DFT results

| Crystal | Space group | System | Method | Remark | Result |
|---|---|---|---|---|---|
| α-cristobalite SiO2(101) with 4.9 single silanols per nm² | - | band of the Zr-O stretch of O bonded to Hf and Zr (mixed with the skeletal bend at Hf bonded to five O; skeletal bend at Zr bonded to three Cl and two O; one mode per cell) at the reacting site after the step Hf-O-H* + ZrCl4 → Hf-O-ZrCl3* + HCl (earlier: HfCl4 binds at O-H and loses Cl as HCl, then H2O replaces the grafted group's Cl with OH, releasing HCl (three times)), 1.6 nm² cell | r2SCAN+rVV10 | such values missed their lab check in r2SCAN+rVV10; the product may have lower forms; less sure, as it couples to atoms that were held | band position (harmonic approximation) 624 cm⁻¹; harmonic band position after H → D exchange 609 cm⁻¹ |
| monoclinic HfO2 | P21/c | P on Hf's site, charge +1, C1 symmetry, local vibrational mode: the 3rd highest of 4, mainly a stretch of O-P | r²SCAN | its lab check passed, but had no case like this | harmonic wavenumber ν̃ 953 cm⁻¹; ¹⁸O-labelled mode wavenumber in the harmonic approximation (label replacing one ¹⁶O at 1.56 Å from the P of the defect) 922 cm⁻¹ |
| (OH + H)/Si(100)-(2×1) with one pair on every dimer and all pairs oriented alike along the row | - | band of the symmetric Mo-O stretch of O bonded to Mo (one mode per cell) at the reacting site after the step O-H* + MoO2Cl2 → O-MoO2Cl* + HCl, supercell cross-section 1.2 nm² | rev-vdW-DF2 | the product may have lower forms | band position (harmonic approximation) 976 cm⁻¹ |
| β-Si3N4(0001) with 6.0 NH2 and 6.0 NH per nm² | - | band of the skeletal bend at N bonded to two C and Si (mixed with the skeletal bend at Si bonded to C and three N; one mode per cell) at the reacting site after the step N-H* + SiMe2(NMe2)2 → N-SiMe(NMe2)2* + CH4, 1.5 nm² cell | r2SCAN+rVV10 | such values missed their lab check in r2SCAN+rVV10; the product may have lower forms | band position (harmonic approximation) 348 cm⁻¹; harmonic band position after H → D exchange 305 cm⁻¹ |